Computed values

We ran rev-vdW-DF2 on CH₃OH adsorbed on CO-precovered Ru(10-15) with 8.9 CO per nm² (1.35 nm² surface supercell) (remark: the search may have missed a lower arrangement of the layer) and found that its shortest O–Ru bond length between adsorbate and surface is 2.28 Å, its max. C-H bond length (adsorbate) is 1.10 Å, its r(C–O) within the adsorbate is 1.47 Å and its r(O–H) within the adsorbate is 0.99 Å.